Crystal	Symmetry	Case	Theory	Remark	Result
amorphous SiO2 surface bearing 4.1 OH per square nanometre	-	etch step (*O)2SiF2 + HCl(g) → (*O)SiClF2 + *OH (HCl breaking the Si-O back bond; once the site has reacted with 1 HF), site with one Si atom initially bonded to two F (1.57, 1.57 Å) and two O (1.61, 1.61 Å), 1.45 nm² surface cell	ωB97M-V//r2SCAN+rVV10 with a CCSD(T) cluster correction	not checked against measurements; one patch of a glass that a learned potential made; one site of one small amorphous model; the surface is metastable, as it has a lower form	E_ads before reaction (negative = bound) -0.41 eV; reaction energy from the separated reactants to the product 0.11 eV
body-centered cubic Ta	-	vacancy-mediated silicon diffusion on the tantalum sublattice, path: the lowest for long-range travel	r2SCAN	a rival form or path lies close; the same calculation in PBEsol missed its lab check	migration volume ΔVm = ∂Em/∂P 0.4 Å^3; rate of change of the diffusion barrier with equibiaxial tensile strain in the (110) plane, lowest value over orientations -46 meV/%; dE_m/dε for in-plane biaxial strain, (110) plane (ε > 0 in tension, max. over orientations) 42 meV/%; smallest signed change in migration barrier per unit tensile strain over all orientations, uniaxial stress along [100] -6 meV/%; max. dE_m/dε over orientations (uniaxial stress ∥ [100], tensile ε > 0) 8 meV/%
the aqueous conversion of [CoF(OH)(H2O)4] (octahedral, quartet) to [CoF(OH)(H2O)3] (trigonal bipyramidal, quartet)	-	balanced by liquid water	LC-ωPBE-D3(BJ)/SMD//B3LYP-D4 with no outer waters	not checked against measurements	standard Gibbs free energy change at 25 °C -9.0 kJ mol⁻¹
Mo_6 cluster on the clean α-Al2O3(0001) surface	-	lowest-energy geometry found, no chemical reaction with the support	rev-vdW-DF2	the same calculation in r2SCAN+rVV10 missed its lab check; the program warned about an electronic state	E_detach (one atom to an isolated adatom) 3.66 eV
W(110) (clean surface)	-	ordered monolayer of the thiol C2H6S (R-SH → RS* + ½ H2, R = ethyl), Γ = 3.54 molecules nm⁻², 1/cell	BEEF-vdW on rev-vdW-DF2 geometries	this kind of calculation missed its lab check; such changes were mostly too negative	WF shift vs. uncoated substrate -1.76 eV
isolated neutral Sc–Rb diatomic system	-	state: lowest found, energy reference: free atoms	scalar-relativistic ωB97M-V	not checked against measurements	energy relative to the separated atoms at R = 0.25 Å 8358.2 eV; energy relative to the separated atoms at R = 0.3 Å 5482.6 eV; energy relative to the separated atoms at R = 0.35 Å 3817.8 eV; energy relative to the separated atoms at R = 0.4 Å 2658.5 eV; energy relative to the separated atoms at R = 0.45 Å 1875.7 eV; energy relative to the separated atoms at R = 0.5 Å 1367.0 eV
the gas-phase dissociative electron attachment e⁻ + ScHEt2 → ScHEt + C2H5⁻	-	-	ωB97M-V//ωB97X-D3(BJ)	not checked against measurements	thermochemical threshold at 0 K 3.11 eV
Mo	#229	mode I cleavage on (211), cleaved between atomic layers spaced 1.29 Å apart	r2SCAN	-	unrelaxed E_sep (opening δ = 1.05 Å) 3.338 J m-2; unrelaxed E_sep (opening δ = 1.4 Å) 4.371 J m-2; unrelaxed E_sep (opening δ = 1.9 Å) 5.354 J m-2; unrelaxed E_sep (opening δ = 2.6 Å) 6.161 J m-2; unrelaxed E_sep (opening δ = 3.6 Å) 6.667 J m-2; decohesion energy for complete rigid separation 6.905 J m-2
clean (-111) surface of monoclinic HfO2	-	ordered monolayer of the sulfonic acid C12H26O3S (R-SO3H → RSO3* + H*, R = dodecyl, H* on a surface anion), Γ = 4.58 molecules nm⁻², 2/cell	r2SCAN+rVV10 on rev-vdW-DF2 geometries	this kind of calculation missed its lab check; such changes were mostly too negative	work function change upon coating (vacuum level shift, no band bending) -0.64 eV
wet chemical oxidation of the Ge-Sn bond in GeSn (cluster model GeH3-SnH3) by aqueous H2O2	-	extra explicit H2O: 3, etchant: 1 mol/L, mechanism: one-step oxidation	ωB97M-V/C-PCM//B3LYP-D4	this method missed its lab check	Gibbs free energy of the reactant complex relative to the separated reactants at 25 °C 42.2 kJ mol⁻¹; free-energy barrier from the separated reactants for formation of the Ge–O and Sn–O bonds with cleavage of the Ge–Sn and O–O bonds at 25 °C 159.0 kJ mol⁻¹; ΔG of the product complex vs. separated reactants (25 °C) -297.7 kJ mol⁻¹
isolated neutral Fe–Y diatomic system	-	state: lowest found, energy reference: free atoms	scalar-relativistic ωB97M-V	not checked against measurements	energy relative to the separated atoms at R = 1.2 Å 34.66 eV; energy relative to the separated atoms at R = 1.3 Å 19.96 eV; energy relative to the separated atoms at R = 1.4 Å 11.14 eV; energy relative to the separated atoms at R = 1.5 Å 6.063 eV; energy relative to the separated atoms at R = 1.6 Å 3.354 eV; energy relative to the separated atoms at R = 1.8 Å 0.633 eV
wurtzite ZnO	-	B incorporated on the Zn sublattice, +1 charge state, 1 × 10²⁰ defects per cm³, excluding scattering by free carriers, isotropic average	PBEsol (partly with r2SCAN force constants) + T-matrix and Boltzmann transport	the same calculation in r2SCAN missed its lab check on dopants that give free carriers; the defect's scattering is probably a little low	lattice thermal conductivity at 300 K with defect scattering from force-constant changes only 36.5 W/mK